Calculated properties

a 5-atom Ru cluster on bare TiN(111), ending in Ti, lowest flat-lying form by DFT-PBEsol (remark: includes a change of the slab's own moment; the slab's magnetism may be an artefact) => r_min(Ru-Ru) within the cluster 2.70 angstrom, shortest adsorbate–Ti(surface) distance 2.34 angstrom, Bader net charge on the supported cluster (positive = electron-deficient) -3.99 e, μ_spin(cluster), Hirshfeld 0.0 μ_B, cluster adhesion energy referenced to the unrelaxed gas-phase cluster in its supported shape (positive means bound) 23.17 eV